DFT results

Calculations on In₃N₂As (P6₃mc) with DFT-r2SCAN yield a volume per atom of 19.3 A^3/atom.
With MACE-MPA-0 (machine-learned potential), we obtain for BaMg₂Pt (R3m) an incompressibility of 37 GPa.